Q: What does GGA-PBEsol give for GaNbO4 (space group C2/m)?
A: The energy of formation is -2.45 eV/atom.

Q: What does GGA-PBEsol give for F6 Rh1 Tl1 (space group R-3)?
A: The energy of formation is -1.65 eV/atom.

Task: estimate the HSE06 hybrid DFT result for Ga1 Na1 Te2 (space group I-42d).
Answer: energy of formation -0.71 eV/atom

Q: What does DFT-LDA give for Pd5SnSi (space group P4/mmm)?
A: The energy of formation is -0.65 eV/atom.

Task: estimate the PET-OMat-S (machine-learned potential) result for NaLiMgS2 (space group P3m1).
Answer: energy of formation -1.33 eV/atom

Task: estimate the optB88-vdW result for Ge1 Sc1 Te1 (space group P4/nmm).
Answer: energy of formation -0.82 eV/atom

Q: What does MS-PBEl give for Hf1 N3 Ti1 Zr1 (space group P-3m1)?
A: The energy of formation is -1.66 eV/atom.

Q: What does GGA-PBEsol give for wolframite-type ScTaO4?
A: The energy of formation is -3.26 eV/atom.

Q: What does HSE06 hybrid DFT give for As1 Cu2 La1 Si1 (space group I4mm) (remark: doubtful: it includes the strain energy of another functional's geometry)?
A: The energy of formation is -0.71 eV/atom.

Task: estimate the r2SCAN+SOC result for Au1 Hg1 Pd2 Sc2 (space group Amm2).
Answer: energy of formation -0.85 eV/atom

Task: estimate the MACE-MPA-0 (machine-learned potential) result for Bi1 Sb7 (space group R3m).
Answer: energy of formation 0.00 eV/atom

Q: What does r2SCAN+D3(BJ) give for Nb1 Se8 Te3 (space group C2/m)?
A: The energy of formation is -0.20 eV/atom.